Computed values

triclinic La4Ti5Te3O24 in P1 by PBE -> unit-cell parameter a 7.422 Å, lattice parameter b 7.433 Å, lattice parameter c 10.49 Å